Compound & Space group & Case & Functional & Remark & Result \\
\hline
Ag$_{2}$CuFeO$_{4}$ & P2/m & - & Meep, on r²SCAN+U with the gap of HSE06 & - & WGP ER (λ = 365 nm) 13.9 dB; wire-grid transmission for the passed polarisation at 365 nm 73 % \\
Ca$_{2}$Mg(BO$_{3}$)$_{2}$ & C2/m & - & r2SCAN meta-GGA & - & ΔE$_{f}$ -3.05 eV per atom \\
V$_{2}$NH & P$\bar{3}$m1 & - & r²SCAN, with independent particles & - & film extinction coefficient at 365 nm 2.72; index of refraction of the film at 365 nm 2.16 \\
LiYSiO$_{4}$ & P2$_{1}$/c & - & HSE06, of the electrons alone, at long wavelengths & - & birefringence Δn 0.056; RI 1.700 \\
Cd2MnS3 & Cm & - & r2SCAN meta-GGA & - & magnetic moment per atom 0.00 Bohr magnetons per atom \\
half-Heusler ZrCoSb & - & - & r2SCAN meta-GGA & - & magnetic moment per atom 0.00 Bohr magnetons per atom \\
Mg(BF$_{4}$)F & C2/c & - & AFQMC on the volume (with the RPA's size correction) & - & V$_{AFQMC}$ 11.69 A^3/atom; volume correction ΔV/V from AFQMC 1.2 % \\
GdCrO3 & Pnma & - & r²SCAN+U & - & ΔE$_{f}$ -3.17 eV per atom \\
lithium gallium selenide & Pna2$_{1}$ & - & r²SCAN+rVV10 & - & elastic shear modulus 19 GPa; elastic modulus (E) 50 GPa \\
chalcopyrite zinc germanium arsenide & - & - & r²SCAN with the gap of HSE06, with independent particles & - & largest principal refractive index in the long-wavelength limit 3.51; Wemple–DiDomenico oscillator energy 3.2 eV \\
Sr$_{2}$LaSbO$_{6}$ & P2$_{1}$/c & temperature: 300 & HSE06 hybrid DFT & - & HSE06 lattice thermal conductivity κ$_{lat}$ in the c direction at 300 K from the phonon Boltzmann equation 2.06 W m-1 K-1 \\
Li$_{3}$Sc$_{5}$Te$_{8}$ & R$\bar{3}$m & - & r²SCAN+rVV10 & - & volumetric mass density 5.18 g cm⁻³; energy relative to competing phases 15 meV/atom; cohesion energy 4.23 eV per atom; DOS at E$_{F}$ 0.34 per eV per atom \\
LiSn$_{4}$Se$_{8}$ & F$\bar{4}$3m & - & r2SCAN meta-GGA & - & volumetric mass density 5.42 g cm⁻³; energy relative to competing phases 13 meV/atom; cohesion energy 3.22 eV per atom; DOS at E$_{F}$ 0.21 per eV per atom \\
TbScS3 & Pnma & - & r2SCAN meta-GGA & 4f moments left out & magnetic moment per atom 0.00 Bohr magnetons per atom \\
RhCuGa$_{2}$ & Cmme & - & r2SCAN meta-GGA & - & calculated band gap 0.00 eV \\
MgGeAs2 & I-42d & - & Boltzmann equation in r²SCAN+rVV10 & - & r2SCAN BTE coherent share of κ$_{lat}$ at 300 K 1.03 %; anisotropy factor κ$_{lat}$(max)/κ$_{lat}$(min) at T = 300 K from the BTE with the r2SCAN meta-GGA 1.12; κ$_{lat}$ along the lowest-conductivity axis (T = 300 K, BTE, r²SCAN) 14.29 W m-1 K-1; mean fractional phonon linewidth at T = 300 K from r²SCAN Boltzmann transport calculations 0.64 %; Tr(κ$_{L}$)/3 at 300 K from DFT (r2SCAN) and the Boltzmann transport equation 14.85 W m-1 K-1 \\